* Al-terminated γ-TiAl(110) with subsurface interstitial Si, indices of the four-atom cell, 1.5 Si atoms/nm², most stable site up to 2.15 Å deep: r2SCAN+rVV10 on rescaled rev-vdW-DF2 geometries (remark: the same calculation in rev-vdW-DF2 missed its lab check on pure metals; the slab may have a lower magnetic state; a whole plane shifted sideways, so it may depend on the slab's size; metastable, as a structure with a displaced host atom lies over 1 eV lower) absorption energy (Si taken from solid Si, negative if exothermic) 2.23 eV
* interstitial H in the subsurface of Al/Ru-terminated RuAl(110), 1.3 H atoms/nm², lowest-energy site 2.15–4.3 Å below the surface: r2SCAN+rVV10 on rescaled rev-vdW-DF2 geometries (remark: the same calculation in rev-vdW-DF2 missed its lab check on pure metals; the slab may have a lower magnetic state) ΔE_abs for ½ H2(g) → H(abs) (exothermic negative) 0.32 eV, energy relative to the H adatom 1.12 eV
* B at a subsurface interstitial site of Ir(100), B coverage of 1.7 atoms/nm², most favorable site at most 2.15 Å beneath the surface: r2SCAN+rVV10 on rescaled rev-vdW-DF2 geometries (remark: the same calculation in rev-vdW-DF2 missed its lab check on pure metals; the real surface reconstructs, unlike this one; a host atom moved far off its site) E_abs = E(host + B) − E(host) − [E(BH3, gas) − 3/2 E(H2, gas)] -0.47 eV, energy relative to the B adatom 2.17 eV
* subsurface F interstitial in Ni-terminated δ-Ni2Si(100), b < a < c setting, F coverage 1.9 nm⁻², lowest-energy site ≤ 2.15 Å deep: RPBE on rescaled rev-vdW-DF2 geometries (remark: the same calculation in rev-vdW-DF2 missed its lab check on pure metals; the clean slab may be magnetic) reaction energy for HF(g) → F(absorbed) + ½ H2(g) (negative if exothermic) 2.89 eV